{"compound": "CoCdO3", "space_group": "R-3", "method": "PBEsol", "remark": "doubtful: it includes the strain energy of another functional's geometry", "ΔH_f [eV/atom]": -1.03}
{"compound": "polar orthorhombic ZrO₂", "measured": "ZrO2 (phase not stated): formation enthalpy = -1100.6 kJ/mol (298 K)", "method": "PBEsol", "ΔH_f [eV/atom]": -3.70}
{"compound": "Rb₂Hf₂O₅", "space_group": "P4/mmm", "method": "SevenNet-l3i5 (machine-learned potential)", "ΔH_f [eV/atom]": -2.76}
{"compound": "TaNb2AsO10", "space_group": "Pm", "method": "TPSS", "remark": "doubtful: it includes the strain energy of another functional's geometry", "ΔH_f [eV/atom]": -2.10}
{"compound": "FeCoNi2", "space_group": "Pmm2", "method": "PET-OMat-S (machine-learned potential)", "ΔH_f [eV/atom]": -0.06}
{"compound": "GeSiCSn", "space_group": "Pmm2", "method": "PBEsol", "ΔH_f [eV/atom]": 0.42}
{"compound": "HfSnS4", "space_group": "P-4m2", "method": "PBEsol", "ΔH_f [eV/atom]": -0.81}
{"compound": "IrCu₂NiAl₄", "space_group": "Pmm2", "method": "PBEsol", "ΔH_f [eV/atom]": -0.52}
{"compound": "Pb₂SSe", "space_group": "Amm2", "method": "rSCAN", "remark": "doubtful: it includes the strain energy of another functional's geometry", "ΔH_f [eV/atom]": -0.64}
{"compound": "Sr2HfTiO6", "space_group": "I4/m", "method": "r2SCAN", "remark": "doubtful: it includes the strain energy of another functional's geometry", "ΔH_f [eV/atom]": -3.61}
{"compound": "Pb₃S₂Te", "space_group": "I4/mmm", "method": "LDA+SOC", "remark": "doubtful: it includes the strain energy of another functional's geometry", "ΔH_f [eV/atom]": -0.38}
{"compound": "GeSi₄C", "space_group": "P3m1", "method": "PBEsol", "ΔH_f [eV/atom]": 0.35}